compound  case  method  remark  result
amorphous mixed oxide of indium, gallium and zinc in the atomic proportions 1:1:2  O atom (bonded to 1 In, 1 Ga and 1 Zn; 3.42 Å from the defect) at an O vacancy holding two H (charge +2; as one H on metal and a hydroxyl; the missing O was bonded to 1 Ga and 2 Zn; nearest metals Ga at 1.9 Å, Zn at 2.0 Å, Zn at 2.5 Å, Ga at 3.3 Å and Zn at 3.4 Å)  LAK on r²SCAN geometries  such values missed their lab check; a learned potential made the glass  ¹⁷O QCC (C_Q) 3.48 MHz
tausonite (SrTiO3)  As dopant on an O site  r²SCAN  -  m_loc(As), q = +6, PAW-sphere projection 0.26 μB
CH2C adsorbed on Al/Cu-terminated θ-CuAl2 (101) slab  -  rev-vdW-DF2  the surface itself rearranges  shortest adsorbate-to-substrate C–Al bond distance 1.99 angstrom; shortest adsorbate-to-substrate C–Cu bond distance 2.11 angstrom; d(C–C) in the adsorbate 1.38 angstrom; C-H bond length of the adsorbed species 1.10 angstrom
gas-phase dissociation PH(NEt2)2 → PH(NEt2) + NEt2  -  PBE0-D3(BJ)//ωB97X-D3(BJ)  not checked against measurements  BDE at 0 K 2.65 eV
hydrogen-passivated Si0.5Ge0.5(100)-2×1 surface (one H on each dimer atom)  C atom (in CH3Zn; bonded to 3 H and Zn) of reacted ZnMe2 (split into CH3Zn (on Ge) and CH3 (on Si)), adsorbate coverage of 0.82 per nm²  r²SCAN ΔSCF on r²SCAN+rVV10 geometries  not checked against measurements; one random arrangement of the alloy; other products may be lower; a charge-transfer final state, so the main line may lie higher  core-level C 1s binding-energy shift (relative to C bonded to 3 H and Zn in gaseous ZnMe2) -1.00 eV; final-state (screening) part of the C 1s shift (relative to C bonded to 3 H and Zn in gaseous ZnMe2) -1.61 eV
a-In-Zn-O (cation ratio In:Zn = 2:1)  O atom (bonded to 2 In and 1 Zn; to 2 In and 2 Zn without the defect; 2.56 Å from the defect) at an O vacancy (charge +2; the missing O was bonded to 2 In and 1 Zn; nearest metals In at 2.1 Å, Zn at 2.4 Å, In at 3.0 Å, Zn at 3.0 Å and In at 3.2 Å)  r²SCAN  not checked against measurements; a learned potential made the glass; includes a lasting rearrangement of the glass; without the cell's charged background, about 0.2 eV higher per unit of positive charge; with the core hole its sign may differ  initial-state O 1s binding energy relative to the average for oxygen in the defect-free film 0.12 eV; initial-state contribution to the O 1s binding energy shift, referenced to the same atom with no defect present -0.30 eV
amorphous In-Ga-Zn oxide (In:Ga:Zn = 3:2:1)  O atom (bonded to 1 In, 1 Ga and 1 Zn; 3.06 Å from the defect) at an O vacancy (charge +2; the missing O was bonded to 1 In, 1 Ga and 1 Zn; nearest metals In at 2.2 Å, Ga at 2.5 Å, Zn at 2.7 Å, Zn at 2.7 Å and In at 3.5 Å)  HSE06 on r²SCAN geometries  such values missed their lab check; a learned potential made the glass  ¹⁷O QCC (C_Q) 5.92 MHz
aqueous [Fe(C2H8N2)(OH)(H2O)3]⁺  distorted octahedral, quintet, ligand bound by 2 amine N; ligand, in any protonation state: ethylenediamine  B3LYP-D4/C-PCM with no outer waters  -  shortest Fe–N bond length to the ligand's amine N donors 2.216 angstrom; longest bond length from Fe to the ligand's amine N 2.223 angstrom; Fe–OH bond length 1.959 angstrom; shortest Fe–O(water) distance 2.274 angstrom; longest Fe–O(H2O) bond 2.290 angstrom
zinc-blende ZnS  Co dopant on a Zn site, most favourable atomic arrangement for each defect charge  HSE  not checked against measurements  defect relaxation volume in charge state -1 at EF = E_VBM -3.5 Å^3; V_rel (q = -1, EF = CBM) -13.6 Å^3; dE_f/dε_∥ ((001) biaxial strain, tension positive, charge state -1, EF = E_VBM) 13 meV/%; strain derivative of the defect formation energy for uniaxial stress along [110] (tensile strain positive), charge state -1, EF at the VBM, minimum over defect orientations 2 meV/%; maximum strain derivative of the defect formation energy over orientations, uniaxial tension along [110], charge state -1, Fermi level at the VBM 12 meV/%
β-Si3N4(0001) slab terminated by 6.0 OH and 6.0 NH per square nanometer of surface  C atom (in C6H18HfN3; bonded to 3 H and N; one of 6 alike) of the adsorbed product of the step O-H* + Hf(NMe2)4 → O-Hf(NMe2)3* + HNMe2, adsorbate coverage of 0.67 per nm²  r²SCAN ΔSCF on r²SCAN+rVV10 geometries  not checked against measurements; the surface is metastable, as it has a lower form; the product may have lower forms  core-level C 1s binding-energy shift relative to C bonded to 3 H and N in gaseous Hf(NMe2)4, a mean over 8 such atoms 0.13 eV; C 1s ΔEi, initial-state part, relative to C bonded to 3 H and N in gaseous Hf(NMe2)4, averaged over 8 such atoms 0.75 eV; relaxation part of the C 1s core-level binding-energy shift relative to C with 3 H and N neighbors in isolated gas-phase tetrakis(dimethylamino)hafnium, averaged over 8 such atoms -0.62 eV
reaction cyclo[C(CHCH)CHCHCHCH]* → CHCHCHCHCCHCH* on Ni/Si-terminated NiSi(010) (axes b < a < c)  -  RPBE//rev-vdW-DF2  -  barrier height from the adsorbed reactant to the transition state 1.09 eV
amorphous In-Ga oxide (In:Ga = 3:1)  Ga atom (bonded to 4 O; 3.99 Å from the defect) at an O vacancy (charge 0; the missing O was bonded to 2 In and 2 Ga; nearest metals Ga at 1.7 Å, In at 2.3 Å, Ga at 2.4 Å, In at 2.5 Å and Ga at 3.5 Å)  LAK on r²SCAN geometries  such values missed their lab check; a learned potential made the glass; the structure isn't a minimum in HSE06; it may ionize in a larger cell  gallium-71 quadrupolar coupling C_Q -10.4 MHz